DFT results

1. MgPdPt₂ (space group P4/mmm, no. 123): r2SCAN width of hyperbolic range 0.00 eV
2. Mo₅Ge₃C (space group P6₃/mcm, no. 193): r2SCAN width of hyperbolic range 0.00 eV